Calculated properties

With optB88-vdW//r2SCAN+rVV10, we obtain for the reaction MoCp2H2 → MoH(C5H5)2* + H* (MoCp2H2 = bis(cyclopentadienyl)dihydridomolybdenum) on amorphous HfO$_2$ with 6.7×10¹⁴ OH/cm² (1.19 nm² cell) (remark: not checked against measurements; one patch of a glass that a learned potential made) a reaction energy (from the separated reactants to the adsorbed products) of 0.13 eV.

With r2SCAN+rVV10, we obtain for the reaction Hf(NEtMe)4 → Hf(NEtMe)3* + NEtMe* (Hf(NEtMe)4 = tetrakis(ethylmethylamido)hafnium) at a full inhibitor layer of butanethiol (bound by BuSH → C4H9S* + ½ H2; 6.1 per nm²) on clean (110) facet of W (1.48 nm² cell) (remark: not checked against measurements; a surface atom is drawn up, over an unknown barrier; from a constrained structure, not a true saddle) a transition-state energy (relative to the separated reactants) of 9.70 eV, an activation barrier (from the adsorbed state) of 10.29 eV and a shift of the transition-state energy by the inhibitor (inhibited less uninhibited surface, each at its best site) of 12.97 eV.

With transition-state theory on rev-vdW-DF2//r2SCAN+rVV10, we obtain for the reaction MoO2Cl2 → MoO2Cl* + Cl* at a full inhibitor layer of aniline (bound by aniline → C6H6N* + ½ H2; 4.0 per nm²), less one molecule per cell, on O-precovered Ru(0001) (θ = 0.25 ML, hcp hollows, 2×2 structure) (1.76 nm² cell, gas at 10 Pa) (remark: not checked against measurements; an upper limit; with estimated vibrations) a log10 of the net rate per site in s⁻¹, ignoring competing reactions (250 °C) of 4.2, a log10 of the net rate per site in s⁻¹, ignoring competing reactions (400 °C) of 3.6 and a log10 of the net rate per site in s⁻¹, ignoring competing reactions (550 °C) of 0.6.

With optB88-vdW//r2SCAN+rVV10, we obtain for the reaction MoCl5 → MoCl4* + Cl* at a full inhibitor layer of 1,2-ethanedithiol (bound by ethanedithiol → C2H5S2* + ½ H2; 3.4 per nm²) on pristine (100) surface of TiN (1.78 nm² cell) (remark: not checked against measurements; other bonds change too; the inhibitors move aside, over an unknown barrier; the reference layer relaxed to a lower form; the top may be a constrained point on the way into the layer) a transition-state energy (relative to the separated reactants) of -1.29 eV and a shift of the transition-state energy by the inhibitor (inhibited less uninhibited surface, each at its best site) of 3.78 eV.

With r2SCAN+rVV10, we obtain for the reaction [C2H6N]* + Ru(tmm)(CO)3 → [C2H6N]Ru(tmm)(CO)2* + CO (Ru(tmm)(CO)3 = tricarbonyl(trimethylenemethane)ruthenium) at a full inhibitor layer of (dimethylamino)trimethylsilane (bound by SiMe3(NMe2) → SiC3H9* + C2H6N*; 0.7 per nm²) on dried a-SiO$_2$ with strained, exposed Si sites and 1.4 free OH/nm² (1.45 nm² cell) (remark: not checked against measurements; one patch of a glass that a learned potential made; the slab has a lower form) a reaction energy (from the separated reactants to the adsorbed products) of 1.14 eV and a reaction energy (from the separated reactants to the separated products) of 1.32 eV.

With transition-state theory on optB88-vdW//r2SCAN+rVV10, we obtain for MoO2Cl2 adsorbed on clean (110) facet of Cu (1.08 nm² cell) (remark: not checked against measurements; a structure isn't fully relaxed) a Arrhenius activation energy of molecular desorption (250 °C) of 1.93 eV, a log10 of the rate constant of molecular desorption in s⁻¹ (150 °C) of -5.4, a log10 of the rate constant of molecular desorption in s⁻¹ (250 °C) of -1.0, a log10 of the rate constant of molecular desorption in s⁻¹ (350 °C) of 2.0 and a log10 of the rate constant of molecular desorption in s⁻¹ (450 °C) of 4.1.